Calculated properties

formula; case; functional; shortest bond from adsorbate C to surface Ru [Å]; shortest bond from adsorbate H to surface Ru [Å]; shortest bond from adsorbate O to surface Ru [Å]; longest C-H bond length within the adsorbate [Å]; C-C bond length within the adsorbate [Å]; C-O bond length within the adsorbate [Å]
CH3CHOH on the (0001) surface of ruthenium precovered with 2.9 PF3 species per nm²; 1.02 nm² cell; rev-vdW-DF2; 2.15; 2.00; 2.23; 1.15; 1.52; 1.48